Calculated properties

TiWRu3Ni3 [Pmm2], +4.5% biaxial strain in the (100) plane / PET-OMat-S (machine-learned potential) / energy relative to the unstrained cell 36.36 meV/atom / mean in-plane stress, positive in tension 8.863 GPa